DFT results

[PBEsol] SrCa2F6 in I4/mmm, -1.5% uniaxial strain along [100]: volume = 14.1 Å³ per atom
[PBE] HgTiNSb in P3m1, at 4 GPa: volume = 22.0 Å³ per atom
[PBEsol] Ag₃AuCu₂Sn₂ in #38, pressure: 15 GPa: volume = 15.3 Å³ per atom
[WC] Ca3O2Se in P-3m1: volume = 17.0 Å³ per atom